DFT results

- a-InGaZnO4 cooled at a rate of 270 × 10¹² K/s, O atom (neighbours Zn at 2.09 Å (which has 4 O), In at 2.11 Å (5 O), In at 2.19 Å (6 O), In at 2.22 Å (5 O); 2.65 Å from the defect) at an O vacancy (charge 0; the missing O was bonded to 2 In and 1 Ga; nearest metals Ga at 1.7 Å, In at 2.0 Å, In at 2.5 Å, Zn at 2.9 Å and In at 3.0 Å): HSE06 ΔSCF on r2SCAN geometries (remark: not checked against measurements; a learned potential made the glass) O 1s XPS binding energy shift vs. the mean over O atoms in the defect-free film 0.16 eV
- α-cristobalite SiO2(101) with 2.4 OSiMe3 and 2.4 OH per nm², F atom (in C2HF3O2; bonded to C; one of 3 alike) of reacted CF3COOH (turned into C3H4F3O2 (with CH3 from the slab, on Si)), coverage 0.61 per nm²: HSE06 ΔSCF on r2SCAN+rVV10 geometries (remark: not checked against measurements; one of several forms of this termination; other products may be lower) ΔBE(F 1s) vs. F bonded to C in CF3COOH(g) -1.59 eV